DFT results

| crystal | symmetry | system | theory | remark | E_sol(Pd) vs. bulk Pd and N2 [eV] |
|---|---|---|---|---|---|
| tetragonal dimolybdenum nitride | I4_1/amd | Pd substitutional on N (PdN) | optB86b-vdW on r²SCAN geometries | not checked against measurements; the host's order may not be its lowest; the perfect host can distort, which makes this less sure | 6.09 |